Crystal & System & Theory & Remark & Result \\
\hline
amorphous-phase Ga$_{2}$O$_{3}$ & one Kr atom, at one cell's bottleneck, in a ring of 6 Ga and 6 O atoms, centred 1.96 Å from the nearest atom of the undisturbed glass, closest contact Kr to O 2.52 Å & r2SCAN+rVV10 & not checked against measurements; a learned potential made the glass; bonds of the glass change; the barrier is only a lower bound for its path; a lower path may be missing & activation energy of permeability (peak of the lowest-barrier path across the glass, gas-phase reference) 4.70 eV; diffusion energy barrier ΔE$_{diff}$ (top of the easiest pathway through the glass, with the lowest-energy site as zero) 3.49 eV; ΔE$_{ZPE}$ for the barrier to permeation 0.02 eV \\
amorphous MgAl2O4 & one H2 molecule & r2SCAN on r2SCAN+rVV10 geometries & not checked against measurements; a learned potential made the glass; in some cells a lower path may be missing & median permeation barrier over 5 cells (highest point on the lowest-barrier path through the glass, relative to the free gas) 1.96 eV; migration barrier from the lowest-energy site to the highest saddle point on the most favorable path through the glass, median across 5 simulation cells 1.66 eV \\
organosilicate glass (SiCOH) with CH2 as a quarter of its bridges (modelled as Si32C16O48H32) & one H2 molecule, at one cell's bottleneck, in a ring of 8 Si, 2 C and 6 O atoms, centred 2.17 Å from the nearest atom of the undisturbed glass, closest contact H to H 2.06 Å & r2SCAN+rVV10 & not checked against measurements; the glass is a bond-switching model & activation energy of permeability (peak of the lowest-barrier path across the glass, gas-phase reference) 0.32 eV; diffusion energy barrier ΔE$_{diff}$ (top of the easiest pathway through the glass, with the lowest-energy site as zero) 0.45 eV; ΔE$_{ZPE}$ for the barrier to permeation 0.12 eV \\
amorphous-phase Sc$_{2}$O$_{3}$ & one Ar atom, at one cell's bottleneck, in a ring of 4 Sc and 4 O atoms, centred 1.71 Å from the nearest atom of the undisturbed glass, closest contact Ar to O 2.35 Å & rev-vdW-DF2 on r2SCAN+rVV10 geometries & not checked against measurements; a learned potential made the glass; bonds of the glass change; a lower path may be missing & activation energy of permeability (peak of the lowest-barrier path across the glass, gas-phase reference) 4.87 eV; diffusion energy barrier ΔE$_{diff}$ (top of the easiest pathway through the glass, with the lowest-energy site as zero) 2.48 eV \\
amorphous-phase MgSiO$_{3}$ & one Ne atom, at one cell's bottleneck, in a ring of 1 Mg, 4 Si and 5 O atoms, centred 1.77 Å from the nearest atom of the undisturbed glass, closest contact Ne to O 2.28 Å & r2SCAN+rVV10 & not checked against measurements; a learned potential made the glass & activation energy of permeability (peak of the lowest-barrier path across the glass, gas-phase reference) 1.72 eV; diffusion energy barrier ΔE$_{diff}$ (top of the easiest pathway through the glass, with the lowest-energy site as zero) 1.76 eV; ΔE$_{ZPE}$ for the barrier to permeation 0.04 eV \\
amorphous SiBCN with 8% H (modelled as Si28B24N54C8H10) & one NO molecule & r2SCAN on r2SCAN+rVV10 geometries & not checked against measurements; the glass is a bond-switching model; the search can miss sites where the gas takes an electron or reacts; for the intact gas, which may also react with the glass; may be too low, as a cell with no path isn't counted; in some cells what the saddle joins is unconfirmed, or the barrier is only a lower bound for its path, or the top is approximate, as no saddle converged & median permeation barrier over 4 cells (highest point on the lowest-barrier path through the glass, relative to the free gas) 0.98 eV \\
amorphous-phase Al$_{3}$O$_{3}$N & one triplet O2 molecule, at one cell's bottleneck, centred 1.4 Å from the nearest atom of the undisturbed glass, closest contact O to Al 2.03 Å & rev-vdW-DF2 on r2SCAN+rVV10 geometries & not checked against measurements; a learned potential made the glass; bonds of the glass change; the search can miss sites where the gas takes an electron or reacts; for the intact gas, which may also react with the glass; the gas reacts beyond the saddle; the gas is partly an ion, which semilocal DFT favours; some of the gas's spin passes to the glass & activation energy of permeability (peak of the lowest-barrier path across the glass, gas-phase reference) 4.09 eV \\
amorphous Zr2Al2O7 & one Kr atom, at one cell's bottleneck, in a ring of 2 Al, 3 Zr and 5 O atoms, centred 1.44 Å from the nearest atom of the undisturbed glass, closest contact Kr to O 2.47 Å & r2SCAN+rVV10 & not checked against measurements; a learned potential made the glass; bonds of the glass change; a lower path may be missing & activation energy of permeability (peak of the lowest-barrier path across the glass, gas-phase reference) 7.22 eV; diffusion energy barrier ΔE$_{diff}$ (top of the easiest pathway through the glass, with the lowest-energy site as zero) 4.43 eV; ΔE$_{ZPE}$ for the barrier to permeation 0.03 eV \\
amorphous As2Se3 & one CO molecule, at one cell's bottleneck, centred 2.24 Å from the nearest atom of the undisturbed glass, closest contact C to As 2.77 Å & PBE0-D3(BJ) on r2SCAN+rVV10 geometries & not checked against measurements; a learned potential made the glass; one of the path's saddles is unconfirmed, so the barrier may be too low; a lower path may be missing & activation energy of permeability (peak of the lowest-barrier path across the glass, gas-phase reference) 0.74 eV; diffusion energy barrier ΔE$_{diff}$ (top of the easiest pathway through the glass, with the lowest-energy site as zero) 0.96 eV \\
amorphous-phase InGaZnO$_{4}$ & one N2 molecule & PBE0-D3(BJ) on r2SCAN+rVV10 geometries & not checked against measurements; a learned potential made the glass; in some cells the gas reacts beyond the saddle, or the gas is partly an ion, which semilocal DFT favours, or a lower path may be missing, or what the saddle joins is unconfirmed, or the barrier is only a lower bound for its path, or one of the path's saddles is unconfirmed, so the barrier may be too low & median permeation barrier over 5 cells (highest point on the lowest-barrier path through the glass, relative to the free gas) 4.12 eV; migration barrier from the lowest-energy site to the highest saddle point on the most favorable path through the glass, median across 5 simulation cells 2.86 eV \\
amorphous-phase Ta$_{2}$O$_{5}$ & one triplet O2 molecule, at one cell's bottleneck, in a ring of 6 Ta and 6 O atoms, centred 1.22 Å from the nearest atom of the undisturbed glass, closest contact O to O 2.34 Å & rev-vdW-DF2 on r2SCAN+rVV10 geometries & not checked against measurements; a learned potential made the glass; bonds of the glass change; the search can miss sites where the gas takes an electron or reacts & activation energy of permeability (peak of the lowest-barrier path across the glass, gas-phase reference) 2.51 eV; diffusion energy barrier ΔE$_{diff}$ (top of the easiest pathway through the glass, with the lowest-energy site as zero) 2.80 eV \\
amorphous-phase CaMgSi$_{2}$O$_{6}$ & one N2 molecule, at one cell's bottleneck, in a ring of 2 Ca, 1 Mg, 4 Si and 7 O atoms, centred 2.17 Å from the nearest atom of the undisturbed glass, closest contact N to O 2.43 Å & rev-vdW-DF2 on r2SCAN+rVV10 geometries & not checked against measurements; a learned potential made the glass; bonds of the glass change & activation energy of permeability (peak of the lowest-barrier path across the glass, gas-phase reference) 1.80 eV; diffusion energy barrier ΔE$_{diff}$ (top of the easiest pathway through the glass, with the lowest-energy site as zero) 2.07 eV \\
amorphous GeSe2 & one triplet O2 molecule, at one cell's bottleneck, centred 2.47 Å from the nearest atom of the undisturbed glass, closest contact O to Se 3.01 Å & r2SCAN on r2SCAN+rVV10 geometries & not checked against measurements; a learned potential made the glass; the search can miss sites where the gas takes an electron or reacts; the top is approximate, as no saddle converged & activation energy of permeability (peak of the lowest-barrier path across the glass, gas-phase reference) 0.60 eV; diffusion energy barrier ΔE$_{diff}$ (top of the easiest pathway through the glass, with the lowest-energy site as zero) 0.68 eV \\
amorphous SiOₓ with x = 1.75 (modelled as Si40O70) & one HF molecule, at one cell's bottleneck, centred 2.72 Å from the nearest atom of the undisturbed glass, closest contact H to O 2.05 Å & rev-vdW-DF2 on r2SCAN+rVV10 geometries & not checked against measurements; the glass is a bond-switching model & activation energy of permeability (peak of the lowest-barrier path across the glass, gas-phase reference) -0.17 eV; diffusion energy barrier ΔE$_{diff}$ (top of the easiest pathway through the glass, with the lowest-energy site as zero) 0.40 eV \\
amorphous-phase HfAl$_{2}$O$_{5}$ & one Kr atom & PBE0-D3(BJ) on r2SCAN+rVV10 geometries & not checked against measurements; a learned potential made the glass; in some cells one of the path's saddles is unconfirmed, so the barrier may be too low, or a lower path may be missing & median permeation barrier over 5 cells (highest point on the lowest-barrier path through the glass, relative to the free gas) 6.44 eV \\
amorphous SiO2 with one OH group to six Si (modelled as Si36O75H6) & one NO molecule, at one cell's bottleneck, in a ring of 6 Si and 6 O atoms, centred 1.96 Å from the nearest atom of the undisturbed glass, closest contact N to O 2.40 Å & r2SCAN on r2SCAN+rVV10 geometries & not checked against measurements; the glass is a bond-switching model; the search can miss sites where the gas takes an electron or reacts & activation energy of permeability (peak of the lowest-barrier path across the glass, gas-phase reference) 1.27 eV; diffusion energy barrier ΔE$_{diff}$ (top of the easiest pathway through the glass, with the lowest-energy site as zero) 1.41 eV \\